DFT results

p(2×2)-O on Ru(0001) at a quarter monolayer in hcp hollows, band of the symmetric Ru-C stretch of CH3 bonded to three Ru (one mode per cell) at the reacting site after the step AlMe3 → AlMe2* + Me*, simulation cell of 1.0 nm² by DFT (PBEsol) (remark: the product may have lower forms) => mean internuclear distance r of the bonds taking part in the stretch 2.272 angstrom
reaction Rh(EtCp)(cod)* → Rh(cod)* + (EtCp)* on Rh(211) precovered with 7.9 O per nm², 1.78 nm² cell, cod: 1,5-cyclooctadiene by rev-vdW-DF2 (remark: this method missed its lab check on clean surfaces' barriers; any barrier to entering the layer is left out) => transition-state energy referenced to the vapour-phase reactant -0.49 eV
ScCl3 adsorbed on the C2H5-precovered (5.2 nm⁻²), Al/Sc-terminated Al3Sc(111) surface, A = 1.16 nm² by RPBE//rev-vdW-DF2 (remark: the same calculation in rev-vdW-DF2 missed its lab check on clean surfaces) => adsorption energy E_ads (negative = bound) -0.14 eV
amorphous In-Zn oxide (In:Zn = 2:1), O atom (bonded to 3 In; to 2 In and 1 Zn without the defect; 3.57 Å from the defect) at an O vacancy holding one H (charge +1; as H on metal; the missing O was bonded to 3 In and 1 Zn; nearest metals In at 2.3 Å, In at 2.4 Å, In at 2.4 Å, Zn at 2.7 Å and In at 2.9 Å) by r2SCAN meta-GGA (remark: not checked against measurements; a learned potential made the glass; the structure isn't a minimum in HSE06; includes a lasting rearrangement of the glass; without the cell's charged background, about 0.2 eV higher per unit of positive charge; with the core hole its sign may differ) => initial-state contribution to the O 1s binding energy shift from the average over O atoms in the defect-free film -0.52 eV, defect-induced initial-state shift in the O 1s binding energy of the same atom -0.34 eV
substitutional F at the S site in a freestanding 2H-WS2 monolayer under a tensile biaxial strain of 2% by dielectric-dependent range-separated hybrid r2SCAN (remark: a charge is only barely stable) => upper end of the range of stable charges 1 e, most negative thermodynamically stable charge -1 e
c-BP, H replacing P (HP), charge state +2, off-center H, free-carrier scattering neglected, defect concentration 1×10²⁰ cm⁻³ by HSE06 (partly with r2SCAN force constants) + T-matrix and Boltzmann transport (remark: the same calculation in r2SCAN missed its lab check on dopants that give free carriers; from a small supercell, whose images affect the defect strongly) => ⟨τph-def⁻¹⟩ at 1.5 THz (IFC perturbation only) 0.40 ns⁻¹, ⟨τph-def⁻¹⟩ at 2 THz (IFC perturbation only) 1.4 ns⁻¹, ⟨τph-def⁻¹⟩ at 3 THz (IFC perturbation only) 16 ns⁻¹, ⟨τph-def⁻¹⟩ at 4 THz (IFC perturbation only) 110 ns⁻¹, ⟨τph-def⁻¹⟩ at 6 THz (IFC perturbation only) 200 ns⁻¹, ⟨τph-def⁻¹⟩ at 8 THz (IFC perturbation only) 200 ns⁻¹
bilayer of BiTeCl (Te-Bi-Cl from the bottom) midway between AbC AcB and AbC BaC stacking, site order: bottom to top, uppercase = anion by HSE06-D3(BJ) on r2SCAN+rVV10 geometries (remark: not checked against measurements) => potential step (top vacuum minus bottom vacuum) -2070.3 mV
Al4Sb3As [P-43m], interstitial C, an ordered alloy by r2SCAN+rVV10 => Q_Bader(C), q = +1 -1.83 e, Q_Bader(C), q = 0 -2.00 e, Q_Bader(C), q = -1 -2.34 e, Q_Bader(C), q = -2 -2.39 e
aqueous cleavage of the Si-O bond of Si(OH)3-OSO2OH (a cluster model of SiO2 in sulfuric acid) by H3PO4 with H3O⁺, reactants plus 3 explicit H2O, preformed etchant complex conc. 1 M, associative mechanism by LC-ωPBE-D3(BJ)/SMD//B3LYP-D4 (remark: this method missed its lab check) => G(product complex) − G(separated reactants) at 25 °C -13.2 kJ mol⁻¹
[MoOCl2(OH)3]²⁻(aq) + H⁺(aq) + e⁻ ⇌ [MoCl2(OH)4]²⁻(aq) by ωB97M-V/C-PCM//B3LYP-D4 with no outer waters (remark: the same calculation in ωB97M-V/SMD missed its lab check) => standard reduction potential E° versus the standard hydrogen electrode -0.15 V
amorphous oxide with a metal composition of In:Ga:Zn = 3:1:1, In atom (bonded to 4 O; to 5 O without the defect; 2.74 Å from the defect) at an O vacancy (charge +2; the missing O was bonded to 2 In, 1 Ga and 1 Zn; nearest metals Zn at 2.3 Å, In at 2.5 Å, In at 2.7 Å, Ga at 2.9 Å and In at 3.1 Å) by LAK on r2SCAN geometries (remark: such values missed their lab check, which had only other elements; a learned potential made the glass) => ¹¹⁵In quadrupolar coupling constant C_Q -317 MHz
amorphous HfO2 sandwiched between Ti3AlC(001) electrodes, O atom (bonded to 4 Hf at 2.03 to 2.46 Å; 3.2 Å from the defect's centre; 4.5 Å into the amorphous HfO2 from the electrode's outer plane) at Cl on O's site (1.9 Å into the amorphous HfO2 from the electrode's outer plane) in a stack by r2SCAN ΔSCF (remark: atoms' shifts narrowly missed their lab check; one small model of the interface; the stack's own moments are left out) => change in the same atom's O 1s binding energy on introducing the defect 0.20 eV